Calculations on thermal ALD of NiAl on Al-terminated NiAl(100) from Ni(CO)4, then Al(CH3)3 (doses: 10 Pa for 2 s then 100 Pa for 10 s, with 5 s purges) with a mean-field microkinetic model on optB88-vdW//rev-vdW-DF2 (worse than guessing on published processes) (remark: this model missed its lab check; growth from the precursor alone may be false; the model has no sink for the precursor's carbon, so any that stays limits growth; saturation is unsure, as dense layers rebuild the surface; unlimited, CVD-like growth from an endless supply of gas, off the film's composition, with solid C favoured; the precursor alone deposits more if its residues can form a compound; not yet steady) yield a net Al growth per cycle at 100 °C of 0.00 atoms/nm² and a net Ni growth per cycle at 100 °C of 0.18 atoms/nm². With a mean-field microkinetic model on r2SCAN+rVV10//rev-vdW-DF2 (worse than guessing on published processes), we obtain for thermal ALD of CuAl on Al/Cu-terminated η2-CuAl(001) (axes b < c < a) from [CuCl]3, then Al(N(CH3)2)3, then H2 (doses: 10 Pa for 2 s then 100 Pa for 10 s then 100 Pa for 10 s, with 5 s purges) (remark: this model missed its lab check; growth may be false or begin too cold, as the functionals may put it too far downhill; growth from the precursor alone may be false; saturation is unsure, as dense layers rebuild the surface; unlimited, CVD-like growth from an endless supply of gas, off the film's composition; the amount may depend on the film's assumed reach; the co-reactant alone keeps depositing its own metal) a net Al growth per cycle at 400 °C of 100000 atoms/nm² and a net Cu growth per cycle at 400 °C of 80 atoms/nm². Calculations on thermal ALD of ZrAl3 on Al-terminated D023-ZrAl3(110) from ZrCpCl3, then Al(CH3)2Cl, then H2 (doses: 10 Pa for 2 s then 100 Pa for 10 s then 100 Pa for 10 s, with 5 s purges) with a mean-field microkinetic model on r2SCAN+rVV10//rev-vdW-DF2 (worse than guessing on published processes) (remark: this model missed its lab check; the model has no sink for the precursor's carbon, so any that stays limits growth; no growth of ZrAl3, with solid ZrC favoured; that may be false, as this functional puts deposition too far uphill) yield a net Al growth per cycle at 100 °C of 0.00 atoms/nm² and a net Zr growth per cycle at 100 °C of 0.00 atoms/nm². Calculations on thermal ALD of IrAl on Al/Ir-terminated IrAl(110) from Ir(Me-amd)(CO)2, then Al(C2H5)3 (doses: 10 Pa for 2 s then 100 Pa for 10 s, with 5 s purges, Me-amd: N,N'-dimethylacetamidinate) with a mean-field microkinetic model on rev-vdW-DF2 (worse than guessing on published processes) (remark: this model missed its lab check; growth from the precursor alone may be false; the precursor already loosens a ligand as it lands; the model has no sink for the precursor's carbon, so any that stays limits growth; no growth of IrAl; that may be false, as this functional puts deposition too far uphill) yield a net Al growth per cycle at 100 °C of 0.00 atoms/nm² and a net Ir growth per cycle at 100 °C of 0.088 atoms/nm². Calculations on Al$_3$Ti thermal ALD with alternating Ti(CH$_3$)Cl$_3$ and Al(CH$_3$)$_3$ pulses, Ti(CH$_3$)Cl$_3$ first, on Al-terminated Al$_3$Ti(110) (doses: 10 Pa for 2 s then 100 Pa for 10 s, with 5 s purges) with a mean-field microkinetic model on r2SCAN+rVV10//rev-vdW-DF2 (worse than guessing on published processes) (remark: this model missed its lab check; growth from the precursor alone may be false; the model has no sink for the precursor's carbon, so any that stays limits growth; saturation is unsure, as dense layers rebuild the surface; the cycles deposit an excess of the co-reactant's metal, with solid C favoured; the co-reactant alone keeps depositing its own metal; not yet steady) yield a net Al growth per cycle at 400 °C of 10 atoms/nm². Calculations on thermal ALD of CuAl2 on Al/Cu-terminated θ-CuAl2(101) from Cu(hfac)(vtms), then Al(N(CH3)2)3, then H2 (doses: 10 Pa for 2 s then 100 Pa for 10 s then 100 Pa for 10 s, with 5 s purges, hfac: hexafluoroacetylacetonate, vtms: vinyltrimethylsilane, SiC5H12) with a mean-field microkinetic model on r2SCAN+rVV10//rev-vdW-DF2 (worse than guessing on published processes) (remark: this model missed its lab check; the precursor already loosens a ligand as it lands; the model has no sink for the precursor's carbon, so any that stays limits growth; saturation is unsure, as dense layers rebuild the surface; no growth of CuAl2, with solid Al2O3 favoured; that may be false, as this functional puts deposition too far uphill; the co-reactant alone keeps depositing its own metal; not yet steady) yield a net Al growth per cycle at 400 °C of 0.54 atoms/nm² and a net Cu growth per cycle at 400 °C of 0.15 atoms/nm². With a mean-field microkinetic model on RPBE//rev-vdW-DF2 (worse than guessing on published processes), we obtain for thermal atomic layer deposition of Ni$_2$Al$_3$ from Ni(PF$_3$)$_4$, followed by AlI$_3$ and then H$_2$, on the Al-terminated Ni$_2$Al$_3$(10$\bar{1}$1) surface (doses: 10 Pa for 2 s then 100 Pa for 10 s then 100 Pa for 10 s, with 5 s purges) (remark: this model missed its lab check; no growth of Ni2Al3; that may be false, as this functional puts deposition too far uphill; not yet steady) a net Al growth per cycle at 400 °C of -0.0095 atoms/nm² and a net Ni growth per cycle at 400 °C of -0.0059 atoms/nm².